Computed values

With DFT-r2SCAN, we obtain for Mg₂Cd [C2/c] a density of states within about 0.2 eV of the Fermi energy of 0.290 states/eV per atom, a polarization-averaged intraband plasma energy of 6.584 eV and a direction-averaged ρλ of 12.84 10⁻¹⁶ Ω m².
With DFT-r2SCAN, we obtain for Ga₂PN [P3m1] a density of states within about 0.2 eV of the Fermi energy of 0.062 states/eV per atom.
Calculations on BaSrIn2 [P4/mmm] with DFT-r2SCAN yield a density of states within about 0.2 eV of the Fermi energy of 0.495 states/eV per atom, an average electron speed at the Fermi level of 6.600 10⁵ m/s, a polarization-averaged intraband plasma energy of 4.467 eV, an ω_p (basal plane) of 5.041 eV, an unscreened plasma frequency along c of 3.007 eV and a direction-averaged ρλ of 19.20 10⁻¹⁶ Ω m².
Calculations on Hf₃S₄Te₂ [C2/m] with DFT (LDA) yield a density of states within about 0.2 eV of the Fermi energy of 0.165 states/eV per atom.
With r2SCAN+D4, we obtain for Sr3CaCu2 [P4/mmm] a density of states within about 0.2 eV of the Fermi energy of 0.933 states/eV per atom.
With r2SCAN+SOC, we obtain for YMgRh₂Ge₂ [P-3m1] a density of states within about 0.2 eV of the Fermi energy of 0.407 states/eV per atom.
With DFT (LDA), we obtain for ZrPt₂Ni [P4/mmm] a density of states within about 0.2 eV of the Fermi energy of 0.264 states/eV per atom and an average electron speed at the Fermi level of 2.689 10⁵ m/s.
Calculations on Ti₃Ag [Pm-3n] (-3% biaxial strain in (001), no Poisson relaxation) with HISS yield a density of states within about 0.2 eV of the Fermi energy of 0.636 states/eV per atom, a strain energy E_s of 30.64 meV atom⁻¹ and a mean in-plane stress σ_∥ (positive = tensile) of -10.97 GPa.
Calculations on Zr₄N₃ [R-3m] with rev-vdW-DF2 yield a density of states within about 0.2 eV of the Fermi energy of 0.584 states/eV per atom.
Calculations on Ta₃W₂Co [P4/mmm] (with the lattice vectors of Ta₃W₂Mo) with WC yield a density of states within about 0.2 eV of the Fermi energy of 0.877 states/eV per atom.
With WC, we obtain for Zn₄Si [Cmmm] a density of states within about 0.2 eV of the Fermi energy of 0.304 states/eV per atom.
Calculations on Ga3In2Bi5 [I-4m2] with vdW-DF2 yield a density of states within about 0.2 eV of the Fermi energy of 0.243 states/eV per atom.
Calculations on Sc₃GeSe₂ [Immm] with r2SCAN-L yield a density of states within about 0.2 eV of the Fermi energy of 0.354 states/eV per atom.
Calculations on Ag₂Zn₃ [R-3m] with DFT-HSE06 yield a density of states within about 0.2 eV of the Fermi energy of 0.192 states/eV per atom.
Calculations on RhNiP [F-43m] (on the lattice of CuNiP) with DFT (LDA) yield a density of states within about 0.2 eV of the Fermi energy of 0.470 states/eV per atom, an average electron speed at the Fermi level of 4.915 10⁵ m/s and a largest on-site spin moment of 0.000 Bohr magnetons.
With HISS, we obtain for LaPdCuZn [R3m] (biaxial ε_∥ = -2.4%, (11-20) plane) a density of states within about 0.2 eV of the Fermi energy of 0.446 states/eV per atom, an average electron speed at the Fermi level of 6.307 10⁵ m/s and a mean in-plane stress σ_∥ (positive = tensile) of -3.269 GPa.
With DFT-HSE06, we obtain for PtNiAgAl₃ [P4mm] (with the lattice vectors of PtNiCuAl₃) a density of states within about 0.2 eV of the Fermi energy of 0.190 states/eV per atom.
Calculations on Cu₂TiP₂ [P-3m1] (with the lattice vectors of Cu₂HfP₂) with DFT-PBEsol yield a density of states within about 0.2 eV of the Fermi energy of 0.231 states/eV per atom.
Calculations on ScP₂ [P6/mmm] with DFT-PBEsol yield a density of states within about 0.2 eV of the Fermi energy of 0.479 states/eV per atom and an average electron speed at the Fermi level of 8.116 10⁵ m/s.
Calculations on SrMgInZn [R3m] (with the lattice vectors of SrMgAgZn) with WC yield a density of states within about 0.2 eV of the Fermi energy of 0.619 states/eV per atom and an average electron speed at the Fermi level of 4.842 10⁵ m/s.
Calculations on NbPtCu₂ [P4/mmm] with AM05+SOC yield a density of states within about 0.2 eV of the Fermi energy of 1.194 states/eV per atom.
With revTPSS, we obtain for Zr₄AsC₂S [P-6m2] a density of states within about 0.2 eV of the Fermi energy of 0.393 states/eV per atom.
Calculations on WTaGeSi3 [Cm] with DFT-r2SCAN yield a density of states within about 0.2 eV of the Fermi energy of 0.221 states/eV per atom, a polarization-averaged intraband plasma energy of 4.334 eV and a direction-averaged ρλ of 18.77 10⁻¹⁶ Ω m².
With r2SCAN-L, we obtain for W₃Te [Pm-3n] (with the lattice vectors of Nb₃Te) a density of states within about 0.2 eV of the Fermi energy of 0.683 states/eV per atom.